Calculated properties

With r2SCAN, we obtain for CdAg₆Al (No. 123) a ΔHf of -0.04 eV/atom.
Calculations on Ca₂AuCu (No. 38) with LAK (remark: doubtful: it includes the strain energy of another functional's geometry) yield a ΔHf of -0.48 eV/atom.
With SevenNet-l3i5 (machine-learned potential), we obtain for Ag₂ZnSiO₄ (No. 82) a ΔHf of -1.42 eV/atom.
Calculations on CdMg4S2Te3 (Cm) with SOGGA yield a ΔHf of -0.84 eV/atom.
Calculations on Co₅Pt (No. 65) with PBEsol yield a ΔHf of -0.02 eV/atom.
With LDA, we obtain for GaAs (remark: doubtful: it includes the strain energy of another functional's geometry) a ΔHf of -0.33 eV/atom. In the lab, GaAs (F-43m) shows a formation enthalpy of -17 kcal/mol (298 K).
Calculations on SrAgO₂ (No. 123) with HSE06 (remark: doubtful: it includes the strain energy of another functional's geometry) yield a ΔHf of -1.39 eV/atom.
With PET-OMAD-S (machine-learned potential), we obtain for CaAg2Au3 (R3m) a ΔHf of -0.36 eV/atom.